Computed values

Calculations on CaCu5-type Co5Th with r2SCAN, from the Fermi surface yield an average Drude plasma frequency of 3.30 eV. Calculations on CdGeN2 (cadmium germanium nitride) (Pna2_1, no. 33) with r2SCAN+rVV10 yield a ρ of 6.80 g/cm3, a ΔE vs. competing phases of -26 meV atom⁻¹ and an E_coh of 3.91 eV/atom. Calculations on a neutral N monovacancy in MoN2Ni (P6_3/mmc, no. 194) with DFT-r2SCAN yield a total magnetic moment change ΔM upon vacancy formation of 0.42 μ_B. Calculations on Pt4Si7 (R-3m, no. 166) with DFT-r2SCAN yield a ΔE vs. competing phases of 22 meV atom⁻¹, an E_coh of 5.52 eV/atom and a total DOS at the Fermi energy of 0.16 per eV per atom.